{"compound": "PtIr3", "space_group": "#123", "method": "r²SCAN+SOC", "theoretical band-gap energy [eV]": 0.00}
{"compound": "IrFr3F6", "space_group": "#225", "system": "(110) surface plane, 10.2 Å film", "method": "HSE12s", "theoretical band-gap energy [eV]": 3.24}
{"compound": "TiNbO4", "space_group": "I41md", "system": "(110) surface, 7.1 Å film", "method": "PBEsol", "theoretical band-gap energy [eV]": 0.00}
{"compound": "InRu4Hf5", "space_group": "#123", "system": "(110) surface plane, 9.0 Å film", "method": "HSE06", "theoretical band-gap energy [eV]": 0.00}